First-principles data

r2SCAN+U gives MnGe2O6 [P4_2/mnm] a theoretical minimum direct band gap of 1.51 eV.
HSE06 + spin-orbit coupling gives conduction electrons in Cd2SnGeP4 [I-4] a Seebeck coefficient S at room temperature and doping concentration 1e+18 cm⁻³ of -208 uV/K, a Seebeck coefficient S at room temperature and doping concentration 1e+19 cm⁻³ of -69 uV/K and a Seebeck coefficient S at room temperature and doping concentration 1e+20 cm⁻³ of -32 uV/K.
r2SCAN+rVV10 predicts that Ba2Zn2Bi2O [P6_3/mmc] has an average phonon frequency of 133 cm^-1, a θD (from mean phonon frequency) of 255 K, a largest gap in the vibrational density of states (VDOS) of 160 cm^-1, a ZPVE of 24.7 meV atom⁻¹ and a constant-volume specific heat (Cv, 298 K) of 0.198 J g⁻¹ K⁻¹.
r2SCAN gives GdPS4 (gadolinium thiophosphate) [I4_1/acd] (at 600 K) a lattice thermal conductivity of 1.0 W/(m·K), a lattice thermal conductivity without isotope scattering of 1.0 W/(m·K), a polycrystalline lattice thermal conductivity (100 nm grain size) of 0.77 W/(m·K), a lattice component of thermal diffusivity of 0.59 mm²/s, a CV per unit volume of 1.70 MJ/(m³ K) and a heat-capacity-weighted anharmonic linewidth (% of frequency) of 5.9.
r2SCAN predicts that Rb3TiF7 [P4/mbm] has a wavenumber of the most intense infrared band of 561 cm^-1, an absolute infrared intensity of the most intense band of 1438 km/mol, a total integrated IR intensity of 3029 km/mol and a wavenumber of the highest-lying longitudinal polar phonon of 658 cm^-1.
r2SCAN gives BaNb2O6 (barium metaniobate) [C222_1] (at 300 K) a κL along a in a single 100 nm grain of 2.0 W/(m·K), a b-axis κph within one 100 nm crystallite of 1.6 W/(m·K) and a phonon thermal conductivity in the c direction inside one 100 nm grain of 1.5 W/(m·K).
r2SCAN+U gives CaW2O6 [C2/m] (at 600 K) a third-order anharmonic force in classically sampled thermal configurations as a percent of the harmonic force of 21, a four-phonon scattering as a percentage of all scattering of heat-carrying phonons of 9 and a coherences' conductivity κC as a percentage of total lattice thermal conductivity of 13.
r2SCAN+rVV10 predicts that Ba2SrCaSe4 [P2/m] has an average on-site harmonic force constant for barium of 76 N/m, an average on-site harmonic force constant for strontium of 78 N/m, an average on-site harmonic force constant for calcium of 57 N/m and an average on-site harmonic force constant for selenium of 69 N/m.